Task: estimate the DFT-PBEsol result for a (100) slab of Ag1 Sc1 Se2 (P2₁2₁2₁) (9.9-Å-thick slab).
Answer: ionization potential 5.25 eV

Q: What does DFT-HSE06 give for the (110) surface of K2SCl6 (C2/m) (11.1 Å film)?
A: The calculated minimum direct band gap is 3.183 eV.

Q: What does DFT-r2SCAN give for Cr substituting for Si in Lu2Si2O7 (C2/m) (1 in 6)?
A: The net spin magnetization integrated over the cell is 2 μB.

Q: What does DFT-PBEsol give for a (010) slab of F8 Mg1 Sr1 Zn2 (Cmmm) (10.6-Å-thick slab)?
A: The γ_surf is 0.41 J m⁻².